rhombohedral BiI₃ (R3̄) by DFT-r2SCAN => electron band mass 0.74 m0